When HfSnO₄ (hafnium tin oxide) [P2/c] is calculated with TASK, the calculated band gap is 5.1 eV.
When Li₂ZrI₆ (lithium zirconium iodide) [P4₂/mnm] is calculated with HSEsol, the energy of formation is -1.2 eV per atom.
We ran r2SCAN on Al₅P₃Te₃ [P6₃] and found that its net moment is 0.0 μB per atom.
When the Fe-Co-Al compound Fe₇Co₈Al [Pm3̄m] is calculated with r²SCAN, from the Fermi surface, the mean plasma frequency is 5.70 eV.
We ran r²SCAN+rVV10 on Na3C26(BH4)2 [P3] and found that its barrier to sliding is 0.01 meV/Å² and its barrier to sliding, at the harder gap if there are two is 0.01 meV/Å².
We ran r2SCAN on Sn5As6 [P-3m1] (no spin) and found that its volume is 24 Å³ per atom.
When Mg₁₀In₂O₁₃ (magnesium indium oxide) [P1̄] is calculated with r2SCAN, the bulk modulus is 152 GPa.
When Nb [Pnma] is calculated with r2SCAN, the shear modulus is 32 GPa and the Young's modulus is 91 GPa. When Nb (Im-3m) is measured, the shear modulus is 37.2 GPa (293 K, isotropic aggregate). When Nb (bcc, Im-3m) is measured, the Young's modulus is 100 GPa (293 K).
When CsLaMgTe₃ (cesium lanthanum magnesium telluride) [Cmcm] is calculated with r²SCAN+rVV10, the energy of formation is -1.5 eV per atom.
When the (112̄0) surface plane of BeSe (beryllium selenide) [P6₃mc] is calculated with r²SCAN+rVV10, the ionization potential is 6.2 eV.
When Ba₅SrMg₂Si₄O₁₆ [P2/c] is calculated with r2SCAN, the calculated band gap is 5.5 eV.
We ran r2SCAN on NaCdInI₃Br [Pnma] and found that its net moment is 0.0 μB per atom.